DFT results

1. tin arsenide Sn3As4 [I-42m]: r2SCAN+rVV10 G-modulus 24 GPa, Young's modulus 61 GPa
2. gallium rhodium oxide GaRh3O6 [Pc]: r2SCAN density ρ 7.59 g/cm³, atomization energy per atom 4.79 eV/atom
3. MgNi(BO3)2 [R-3], temperature: 300: r2SCAN+U r2SCAN+U Boltzmann-transport lattice thermal conductivity κl along the highest-κ direction at room temperature 30.54 W m⁻¹ K⁻¹, average lattice thermal conductivity of the isotopically pure crystal at room temperature (BTE, r2SCAN+U) 26.30 W m⁻¹ K⁻¹, four-phonon contribution to the total scattering rate of heat-carrying phonons at room temperature (BTE, r2SCAN+U) 3.2 %, thermal-conductivity-weighted median phonon mean free path Λ50 at room temperature (Boltzmann transport, r2SCAN with Hubbard U) 46.9 nm, κL along a at room temperature (BTE, r2SCAN+U) 30.54 W m⁻¹ K⁻¹, r2SCAN+U phonon thermal conductivity in the b direction at room temperature from the Boltzmann transport equation 30.54 W m⁻¹ K⁻¹
4. sodium iron sulfide NaFeS2 [Pna2_1], (110)-oriented surface: r2SCAN specific surface energy 0.50 J/m2
5. Mo5Si3C [P63/mcm]: r2SCAN bulk modulus K 253 GPa
6. zinc-blende beryllium telluride: HSEsol calculated bandgap energy 2.53 eV; vs measured: band gap = 2.8 eV (indirect)
7. Ge3As2Te3 [R3m]: rev-vdW-DF2 atomic volume 26.0 A^3/atom
8. BiAs3O6 [P2_13], temperature: 300: Boltzmann equation in r2SCAN r2SCAN direction-averaged lattice thermal conductivity κL at room temperature 0.38 W m⁻¹ K⁻¹, lattice thermal conductivity along the least conductive direction at room temperature (BTE, r2SCAN) 0.38 W m⁻¹ K⁻¹, ratio of maximum to minimum directional lattice thermal conductivity at room temperature from the Boltzmann transport equation with the r2SCAN functional 1.00, mean relative phonon linewidth at room temperature (BTE, r2SCAN) 4.42 %, wave-like tunneling fraction of the lattice thermal conductivity at room temperature from the Boltzmann transport equation with r2SCAN 61.34 %
9. Sc3Hf2WOs6 intermetallic [P-3m1]: r2SCAN r2SCAN resistivity of a square wire of width 8 nm at room temperature 28.9 μΩ cm
10. sodium palladium phosphide Na2Pd5P3 [C2/c], (11-1)-oriented surface: r2SCAN specific surface energy 0.68 J/m2
11. vanadium technetium carbide V2TcC [R-3m]: r2SCAN formation energy from the elements -0.42 eV/atom
12. chalcopyrite silver indium diselenide, gap: HSE06, wavelength: 1550, thickness: 500: r2SCAN+rVV10 with independent particles and HSE06's gap, at 1550 nm n at 1550 nm (for ħω < direct Eg) 2.87, birefringence at 1550 nm (if below the direct band gap) 0.050
13. Pt2SeS [P-4m2]: r2SCAN density ρ 10.34 g/cm³, ΔE vs. competing phases 23 meV atom⁻¹, atomization energy per atom 4.66 eV/atom
14. RbCuGeS3 [P4cc]: HSE06 net spin moment 0.00 Bohr magnetons per atom
15. potassium sodium gallium oxide K3NaGa4O8 [P2_1]: r2SCAN atomic volume 14.8 A^3/atom
16. C20H56Br [Cmm2]: r2SCAN, from the optical spectrum Drude plasma energy ħω_p 1.85 eV